DFT results

formula, case, theory, remark, "Si 2p3/2 core-level binding energy (CLBE, from the surface's pre-adsorption vacuum level, aligned to one measured peak) [eV]", silicon 2p3/2 core-electron binding energy shift (ΔCEBE) from the same level in the substrate [eV]
β-Si₃N₄(0001) termination carrying 6.0 NH₂ + 6.0 NH per nm², "Si atom (in C6H18N3Si; bonded to 3 N, and to N of the surface) of the adsorbed product of the step N-H* + SiH(NMe2)3 → N-Si(NMe2)3* + H2, adsorbed at an areal density of 0.67/nm²", PBEsol ΔSCF on r2SCAN+rVV10 geometries, "its lab check passed, but had no case like this; the product may have lower forms", 105.11, 0.56